Calculated properties

Task: estimate the r2SCAN meta-GGA result for Al1 Hf4 Ni1 in P4/mcc, #124.
Answer: cell volume per atom 19.0 Å³/atom

Task: estimate the HSE06 hybrid DFT result for a neutral Zn interstitial in La2Pd3ZnGe4 in P-4m2 (30-atom cell).
Answer: electronic density of states near the Fermi level (within about 0.4 eV) 0.299 states/eV per atom

Q: What does PET-OMAD-S (machine-learned potential) give for Ba1 Ca1 Zn1(100) in P4/nmm, #129 (film 9.6 angstroms in thickness)?
A: The E_surf is 0.51 J/m2.

Task: estimate the DFT-LDA result for the (110) surface of TiTaFeCo in F-43m (8.4 Å film).
Answer: net magnetization 0.00 Bohr magnetons per atom

Task: estimate the DFT (PBEsol) result for Al1 Ca1 F1 Ge1 O4 in C2/c, #15.
Answer: ΔE_f -2.78 eV per atom

Task: estimate the DFT (PBEsol) result for a neutral Pd-on-Zn antisite in Sr2PdZn in R3m (28-atom cell, from the pure elements).
Answer: formation enthalpy -0.29 eV

Q: What does SOGGA give for Fe8 Nb3 Ta1 in R3m, #160?
A: The electronic density of states near the Fermi level (within about 0.4 eV) is 1.333 states/eV per atom, the degree of spin polarisation around E_F is -8.99 % and the maximum site-projected spin moment is 1.599 μ_B.

Task: estimate the r2SCAN+rVV10 result for the point defect Mo_Nb in Br1 I2 Nb1 O1 in C2/m, #12 (1 out of 6) (remark: doubtful: the result may have an error that comes from the set-up or the analysis).
Answer: maximum site-projected spin moment 0.550 μ_B

Task: estimate the DFT (PBEsol) result for the point defect Ru_Fe (next to 4 Fe and 8 Ni) in Fe3 Ni5 in Cmmm, #65 (1 out of 12).
Answer: ΔE_sub 0.57 eV

Task: estimate the PET-OMat-S (machine-learned potential) result for Fe3 Mn3 Ni4 in P4/mmm, #123.
Answer: C44 128.2 GPa, ν_H 0.188, speed of sound (longitudinal, polycrystalline) 5.109 km s⁻¹, S-wave velocity of the polycrystalline material 3.168 km s⁻¹ and Debye temperature (elastic) 465.5 K

Task: estimate the r2SCAN+SOC result for Nb1 Ta1 V1 W1(110) in F-43m, #216 (film 11.2 angstroms in thickness).
Answer: WF 4.74 eV

Task: estimate the PET-MAD-S 1.6 (machine-learned potential) result for Au1 Sn1(110) in Pm-3m, #221 (film 12.3 angstroms in thickness).
Answer: E_surf 0.44 J/m2